Calculated properties

According to DFT-r2SCAN, Fe5Pt3 in C2/m has a normalized volume derivative of the magnetic moment, (V/M)(dM/dV) of 0.42 and a bulk modulus −V(∂P/∂V) of 200 GPa.

At the r²SCAN+rVV10 level, rhombohedral TiV$_3$Se$_8$ in R$\bar{3}$m shows a normalized volume derivative of the magnetic moment, (V/M)(dM/dV) of 0.39 and a bulk modulus −V(∂P/∂V) of 32.3 GPa.

At the DFT-r2SCAN level, tetragonal Cr$_4$Mn$_3$ in I4/mmm shows a normalized volume derivative of the magnetic moment, (V/M)(dM/dV) of 0.89 and a bulk modulus −V(∂P/∂V) of 90.9 GPa.

At the DFT-r2SCAN level, BaCoNiGe2 in I-4m2 shows a normalized volume derivative of the magnetic moment, (V/M)(dM/dV) of 1.04 and a bulk modulus −V(∂P/∂V) of 57.9 GPa.

At the DFT-r2SCAN level, NbNiP8 in P-31c shows a normalized volume derivative of the magnetic moment, (V/M)(dM/dV) of 9.72 and a bulk modulus −V(∂P/∂V) of 124 GPa.

According to DFT-r2SCAN, rhombohedral Ag$_6$HfF$_{12}$ in R$\bar{3}$ has a normalized volume derivative of the magnetic moment, (V/M)(dM/dV) of 0.02 and a bulk modulus −V(∂P/∂V) of 60.3 GPa.

At the DFT-r2SCAN level, cubic TiCoIrGa in F$\bar{4}$3m shows a normalized volume derivative of the magnetic moment, (V/M)(dM/dV) of 1.15 and a bulk modulus −V(∂P/∂V) of 209 GPa.

At the DFT-r2SCAN level, MnFe2B4 in Immm shows a normalized volume derivative of the magnetic moment, (V/M)(dM/dV) of 1.42 and a bulk modulus −V(∂P/∂V) of 230 GPa.